Computed values

Calculations on the 11 O atoms (those within 4 Å of the defect) at an O vacancy (charge 0; the missing O was bonded to 2 In and 1 Ga; nearest metals Ga at 1.1 Å, In at 2.0 Å, In at 3.0 Å, Zn at 3.2 Å and In at 3.6 Å) in a-InGaZnO4 model prepared by cooling at 270 K/ps with DFT-r2SCAN (remark: not checked against measurements; a learned potential made the glass; includes a lasting rearrangement of the glass) yield an average O 1s XPS binding-energy shift (initial-state approximation, referenced to the same atoms without the defect) of -0.35 eV.